Computed values

Formula	System	Method	Remark	E_ads of the molecule (negative = bound) [eV]
amorphous SiO2 with 4.1 OH/nm²	Mo(CO)6 adsorbed on a full inhibitor layer of butyl(dimethylamino)dimethylsilane (bound by SiMe2(nBu)(NMe2) + H* → SiC6H15* + C2H7N; 2.1 per nm²), surface cell area 1.45 nm²	optB88-vdW//r2SCAN+rVV10	not checked against measurements; one patch of a glass that a learned potential made; the slab has a lower form	-0.61